Q: What does DFT (r2SCAN) give for intermetallic TaCo3Ga2 in P-3m1?
A: The ωp,mid/ωp,max (principal values) is 0.87, the solar absorptivity of a planar surface is 49 %, the daylight transmittance at a film thickness of 200 nm is 0.00 %, the plasmonic quality factor −ε1/ε2 at 555 nm is 0.00, the power reflection coefficient at 555 nm is 48 % and the variation of reflectance R with polarisation at 555 nm is 1 points.